| formula | case | method | remark | transition level above valence band of monolayer MoS2 (+1/-1) [eV] |
|---|---|---|---|---|
| hydrogen interstitial (H_i) in the vicinity of the monolayer MoS2/a-SiO2 interface | z = 5.1 Å into a-SiO2 (z = 0 at interface 2), nearest bonded atoms 1 O at q = +1 and 1 Si at q = -1 | TASK | one site in one model; its depth differs with its charge; the same calculation in HSE06 missed its lab check | 1.73 |